First-principles data

When MgCdAl₂Ga₂O₈ (No. 44) is calculated with MACE-MPA-0+D3(BJ) (machine-learned potential), the Voigt–Reuss–Hill shear modulus is 68.44 GPa, the Young's modulus (Voigt–Reuss–Hill average) is 181.3 GPa, the highest Γ-point phonon frequency of the simulation cell is 760.8 1/cm and the formation energy referenced to the F4̄3m phases of MgCdGa₄O₈ and MgCdAl₄O₈ is 5.194 meV per atom. We ran PBE+D3(BJ) on SnPtS₂Se₂ (No. 6) and found that its Voigt–Reuss–Hill shear modulus is 28.48 GPa, its Young's modulus (Voigt–Reuss–Hill average) is 70.74 GPa and its Poisson's ratio from the Hill-averaged bulk and shear moduli is 0.242. When In2GaAl2As5 (R3m) is calculated with PBEsol, the Voigt–Reuss–Hill shear modulus is 33.64 GPa, the Young's modulus (Voigt–Reuss–Hill average) is 85.87 GPa, the elastic stiffness constant C11 is 113.9 GPa, the elastic stiffness constant C12 is 40.59 GPa, the elastic stiffness constant C13 is 34.90 GPa and the elastic stiffness constant C33 is 127.0 GPa. We ran EAM (force field) on L10 AgPd and found that its Voigt–Reuss–Hill shear modulus is 39.83 GPa, its Young's modulus (Voigt–Reuss–Hill average) is 109.5 GPa, its enthalpy of mixing ΔH_mix with respect to pure Fm3̄m silver and Fm3̄m palladium is 76.51 meV per atom, its Poisson's ratio from the Hill-averaged bulk and shear moduli is 0.374, its longitudinal wave speed cL in a polycrystal is 4.181 km s⁻¹ and its isotropic aggregate VS is 1.875 km s⁻¹. When B1 SrTe is calculated with PET-OMAD-S (machine-learned potential), the Voigt–Reuss–Hill shear modulus is 20.40 GPa, the Young's modulus (Voigt–Reuss–Hill average) is 50.61 GPa, the elastic stiffness constant C11 is 80.71 GPa, the elastic stiffness constant C12 is 8.43 GPa, the elastic stiffness constant C44 is 13.63 GPa and the Poisson's ratio from the Hill-averaged bulk and shear moduli is 0.241. When Cs₃Rb₂Ca₂As₃ (No. 44) is calculated with PBE, the Voigt–Reuss–Hill shear modulus is 10.02 GPa, the Young's modulus (Voigt–Reuss–Hill average) is 25.20 GPa, the highest Γ-point phonon frequency of the simulation cell is 176.2 1/cm, the formation energy referenced to the I4/mmm phases of Rb₅Ca₂As₃ and Cs₅Ca₂As₃ is 5.527 meV per atom, the Poisson's ratio from the Hill-averaged bulk and shear moduli is 0.258 and the longitudinal wave speed cL in a polycrystal is 2.882 km s⁻¹. When CoPtSi₂ (No. 26) is calculated with PET-OMat-S (machine-learned potential), the Voigt–Reuss–Hill shear modulus is 82.73 GPa and the Young's modulus (Voigt–Reuss–Hill average) is 215.6 GPa. We ran r2SCAN+rVV10 on Zr₂TiSnN₄Cl₄ (No. 42) and found that its Voigt–Reuss–Hill shear modulus is 30.00 GPa, its Young's modulus (Voigt–Reuss–Hill average) is 73.26 GPa, its highest Γ-point phonon frequency of the simulation cell is 793.4 1/cm, its formation energy referenced to the Pmm2 phases of ZrTiN₂Cl₂ and ZrSnN₂Cl₂ is 0.429 meV per atom and its Poisson's ratio from the Hill-averaged bulk and shear moduli is 0.221. When Ti₂GeO₆ (No. 21) is calculated with rigid-ion Morse (force field), the Voigt–Reuss–Hill shear modulus is 18.57 GPa, the Young's modulus (Voigt–Reuss–Hill average) is 52.40 GPa, the highest Γ-point phonon frequency of the simulation cell is 1006 1/cm, the Poisson's ratio from the Hill-averaged bulk and shear moduli is 0.411, the longitudinal wave speed cL in a polycrystal is 6.814 km s⁻¹ and the isotropic aggregate VS is 2.652 km s⁻¹. When Mg2HfSnO6 (R3) is calculated with PBEsol, the Voigt–Reuss–Hill shear modulus is 93.36 GPa, the Young's modulus (Voigt–Reuss–Hill average) is 236.7 GPa, the elastic stiffness constant C11 is 302.2 GPa, the elastic stiffness constant C12 is 121.7 GPa, the elastic stiffness constant C13 is 104.3 GPa and the elastic stiffness constant C33 is 267.6 GPa. We ran PET-MAD-S 1.6 (machine-learned potential) on In4Sb3P (P-43m) and found that its Voigt–Reuss–Hill shear modulus is 21.33 GPa, its Young's modulus (Voigt–Reuss–Hill average) is 55.58 GPa, its highest Γ-point phonon frequency of the simulation cell is 271.4 1/cm, its formation energy referenced to the F4̄3m phases of InP and InSb is 36.43 meV per atom, its Poisson's ratio from the Hill-averaged bulk and shear moduli is 0.303 and its empirically predicted hardness HV is 3.220 GPa. We ran PET-OMat-S (machine-learned potential) on FeNi₃B₄ (No. 6) and found that its Voigt–Reuss–Hill shear modulus is 116.9 GPa, its Young's modulus (Voigt–Reuss–Hill average) is 305.4 GPa, its highest Γ-point phonon frequency of the simulation cell is 762.4 1/cm and its formation energy referenced to the Pnma phases of FeB and NiB is -13.41 meV per atom.